Simulation summary

Task: estimate the PET-OMat-S (machine-learned potential) result for TiRhAg2 in I4/mmm (at 3 GPa).
Answer: lowest zone-center optical phonon frequency (negative if imaginary) 104.9 cm⁻¹

Task: estimate the rSCAN result for KBr2Cl in R-3m.
Answer: enthalpy of formation -1.05 eV atom⁻¹